Simulation summary

monoclinic Zn$_{2}$GeSiN$_{4}$ in P2$_{1}$, (10-2) face | r2SCAN | surface formation energy: 2.0 J/m2